compound & symmetry & case & method & remark & result \\
\hline
(10$\bar{1}$0)-oriented intermetallic SrIrZn$_{2}$ surface & P6$_{3}$/mmc & 11.2 Å thick & HSE & - & density of states within about 0.2 eV of the Fermi level 0.307 states/eV per atom \\
ordered Cd$_{0.125}$Hg$_{0.875}$Te & Cm & - & CAM-B3LYP & - & calculated widest gap near the Fermi level 2.066 eV; calculated gap between filled and empty levels 2.066 eV \\
zinc aluminate spinel & Fd$\bar{3}$m & Ga$_{Al}$ center, 1 of 16 replaced & HISS & - & calculated widest gap near the Fermi level 7.121 eV; calculated gap between filled and empty levels 7.121 eV \\
(110)-oriented intermetallic MnFe$_{2}$PdNi$_{2}$ surface & P4/mmm & 3.7 Å thick & HSE & doubtful: it includes the strain energy of another functional's geometry & surface energy 1.68 J/m2 \\